Computed values

MS2 gives ordered Cs<sub>0.5</sub>K<sub>0.5</sub>Cl (R-3m, #166) an average volume per atom of 36.6 Å³ per atom.

PBEsol predicts that TaNbCSi (R3m) has an average volume per atom of 13.9 Å³ per atom.

PBE gives ZrNbCN (R3m, #160) an average volume per atom of 11.8 Å³ per atom.

PBE predicts that ordered In<sub>0.25</sub>Al<sub>0.75</sub>Sb (Amm2, #38) (+1% uniaxial strain along [001]) has an average volume per atom of 31.8 Å³ per atom.